DFT results

r²SCAN predicts that the (001) surface of Ti4WIr3 (I4/mmm) has a surface energy γ of 2.53 J/m^2.
r²SCAN predicts that the (100) surface of GdPd5Al2 (I4/mmm) has a surface energy γ of 1.60 J/m^2.
r²SCAN+rVV10 predicts that a (0001)-oriented surface of In3Sn10Bi3 intermetallic (#189) (remark: perhaps lowered by a distortion) has a surface energy γ of 0.40 J/m^2.
r²SCAN gives a (211)-oriented surface of HgAgSF (#51) a surface energy γ of 0.30 J/m^2.
r²SCAN+rVV10 gives the (001) surface of Y3Ni4Zn2 (Amm2) (no spin) a surface energy γ of 1.55 J/m^2.
r²SCAN+rVV10 gives a (211)-oriented surface of Ga2GeS (#122) a surface energy γ of 0.84 J/m^2.
r²SCAN+rVV10 gives a (101)-oriented surface of zinc platinum oxide (Zn2PtO4) (#74) (remark: may be polar) a surface energy γ of 1.67 J/m^2.
r²SCAN gives a (120)-oriented surface of lithium cadmium titanium oxide (Li2CdTiO4) (#31) a surface energy γ of 0.68 J/m^2.
r²SCAN gives a (001)-oriented surface of scandium cobalt hydride (Sc6Co2H) (#14) (ISPIN = 1) a surface energy γ of 1.22 J/m^2.
r²SCAN predicts that the (10-11) surface of TiAs (P63/mmc) has a surface energy γ of 1.31 J/m^2.
r²SCAN gives a (111)-oriented surface of NaAgGa6 intermetallic (#123) a surface energy γ of 0.65 J/m^2.
r²SCAN+rVV10 predicts that a (110)-oriented surface of inverse spinel In2MgO4 (#74) has a surface energy γ of 1.55 J/m^2.
r²SCAN+rVV10 predicts that a (110)-oriented surface of potassium aluminum telluride (KAlTe2) (#140) (remark: may be polar) has a surface energy γ of 0.87 J/m^2.
r²SCAN gives a (101)-oriented surface of niobium nickel germanide (Nb4NiGe) (#97) (ISPIN = 1) a surface energy γ of 2.49 J/m^2.
r²SCAN gives a (100)-oriented surface of Ga2Ca3Ge2SiO12 (#142) (remark: may be polar) a surface energy γ of 1.48 J/m^2.
r²SCAN predicts that a (331)-oriented surface of Ga4AsP3 (#215) (remark: may be polar) has a surface energy γ of 1.08 J/m^2.
r²SCAN predicts that a (103)-oriented surface of YNi2Ga5 intermetallic (#71) (ISPIN = 1) has a surface energy γ of 1.09 J/m^2.
r²SCAN predicts that a (511)-oriented surface of Y4PtIn intermetallic (#216) has a surface energy γ of 1.20 J/m^2.
r²SCAN+rVV10 predicts that a (001)-oriented surface of TiSBr (#59) has a surface energy γ of 0.15 J/m^2.
r²SCAN predicts that a (0001)-oriented surface of hafnium niobium carbide (Hf2NbC) (#166) has a surface energy γ of 2.01 J/m^2.
r²SCAN predicts that the (10-10) surface of Mn3Pt (P63/mmc) has a surface energy γ of 1.73 J/m^2.
r²SCAN+rVV10 predicts that the (011) surface of Pd5Ge (C2/m) has a surface energy γ of 1.85 J/m^2.
r²SCAN gives the (100) surface of CuAu-ordered InGaSb2 (P-4m2) a surface energy γ of 0.48 J/m^2.
r²SCAN gives the (0001) surface of NbMo6 (R-3m) a surface energy γ of 3.23 J/m^2.
r²SCAN predicts that a (001)-oriented surface of NdFe2Al intermetallic (#51) has a surface energy γ of 0.91 J/m^2.
r²SCAN predicts that a (001)-oriented surface of cesium platinum selenide (Cs2Pt3Se4) (#69) has a surface energy γ of 0.07 J/m^2.
r²SCAN gives a (111)-oriented surface of yttrium gallium phosphide (Y2GaP) (#63) a surface energy γ of 0.97 J/m^2.
GGA-PBEsol predicts that a (201)-oriented surface of Pr2Pt2In intermetallic (#127) has a surface energy γ of 1.03 J/m^2.
r²SCAN predicts that the (010) surface of MgMo3S4 (P-1) has a surface energy γ of 0.37 J/m^2.
r²SCAN+rVV10 gives a (021)-oriented surface of potassium telluride (K2Te3) (#36) a surface energy γ of 0.29 J/m^2.
r²SCAN+rVV10 predicts that a (010)-oriented surface of alpha-CdSO4 has a surface energy γ of 0.60 J/m^2.
r²SCAN gives the (13-2) surface of Sc5Al3 (C2/m) a surface energy γ of 1.32 J/m^2.